Calculated properties

Rh<sub>2</sub>Pd (#71) / HSE12s / near-Fermi-level density of states (DOS, window half-width ≈ 0.2 eV) 1.172 states/eV per atom / ⟨v<sub>F</sub>⟩ 3.730 10⁵ m/s
Mg<sub>5</sub>Pd (#189) / DFT (PBEsol) / ρ(300 K) 6 micro-ohm cm
ZnTlAlSeS2Te (P1) / DFT (PBEsol) / electron band mass 0.14 m₀
Sn<sub>8</sub>Rh<sub>3</sub>Co (#89) / DFT (r2SCAN) / ΔE<sub>f</sub> -0.2 eV atom⁻¹
L1₂-ordered AgPt<sub>3</sub> / hybrid DFT (HSE06) (remark: without LO-TO splitting) / highest phonon wavenumber at q = 0 (without LO–TO splitting) 204 cm-1
ordered In<sub>0.4</sub>Al<sub>0.6</sub>P<sub>0.8</sub>Sb<sub>0.2</sub> (#160) / hybrid DFT (HSE06) / unit-cell parameter a 4.085 angstrom / c-axis lattice parameter 50.21 angstrom / ρ 3.818 g cm⁻³ / average nearest-neighbor distance ⟨d<sub>NN</sub>⟩ 2.454 angstrom / shortest Al–X distance (X in the first shell) 2.360 angstrom / first-shell Al bond distance (max.) 2.654 angstrom
HfOHI (#166) / DFT-LDA / frequency of the lowest Γ-point optical mode (negative values denote imaginary frequencies) 56.93 cm-1
ordered BeCd<sub>0.25</sub>Zn<sub>0.75</sub>Se<sub>2</sub> (#156) / DFT (PBEsol) / frequency of the lowest Γ-point optical mode (negative values denote imaginary frequencies) 26.96 cm-1 / direction-averaged optical dielectric constant 6.722 / κ<sub>l</sub>,avg (300 K) 9.485 W/mK / 300 K lattice thermal conductivity (LTC) transverse to the c axis 11.54 W/mK / c-axis κ<sub>lat</sub> at room temperature 5.373 W/mK / average lattice thermal conductivity of the isotopically pure crystal at room temperature 10.21 W/mK
GaAl2N3 (P63mc), at 8 GPa / DFT (r2SCAN) / frequency of the lowest Γ-point optical mode (negative values denote imaginary frequencies) 84.11 cm-1 / κ<sub>l</sub>,avg (300 K) 191.0 W/mK / 300 K lattice thermal conductivity (LTC) transverse to the c axis 231.1 W/mK / c-axis κ<sub>lat</sub> at room temperature 110.8 W/mK / average lattice thermal conductivity of the isotopically pure crystal at room temperature 202.1 W/mK
wurtzite ZnTe, +2.25% shear deformation between [0001] and [1-100] / PBEsol+D3 / ΔE vs. the undeformed cell 0.791 meV per atom / τ 0.403 GPa
InZnF<sub>6</sub> (#148), +1.8% shear deformation between [0001] and [1-100] / DFT (r2SCAN) (remark: without LO-TO splitting) / highest phonon wavenumber at q = 0 (without LO–TO splitting) 549 cm-1
Mo2Pd5Ir (Amm2) / DFT (r2SCAN) / near-Fermi-level density of states (DOS, window half-width ≈ 0.4 eV) 0.774 states/eV per atom / highest zone-center phonon frequency of the computed cell 230.6 cm-1 / ΔH<sub>mix</sub> relative to MoIr<sub>3</sub> (P63/mmc) and MoPd<sub>3</sub> (P63/mmc) 10.59 meV per atom